Simulation summary

With RPBE, we obtain for the bcc Mo Σ13 (431)[-111] symmetric tilt grain boundary containing Al (area per solute atom of 1.01 nm²) (remark: the same calculation in r2SCAN missed its lab check) a solute binding energy at the most stable site relative to a substitutional site in bulk Mo, negative if bound of -0.11 eV. With r2SCAN, we obtain for Sn at the Mo(110)/TiN(111) coincidence interface with Ti-terminated TiN (substitution at the most compressed Mo site, coverage one solute per 0.98 nm², 14 and 13 surface cells matched, relative rotation 0.8°, TiN strained 0.2% and -2.7%) (remark: not checked against measurements; an idealized interface, with no sites tried inside the TiN) a segregation energy ΔE_seg from a bulk Mo substitutional site (negative if bound) of 0.13 eV.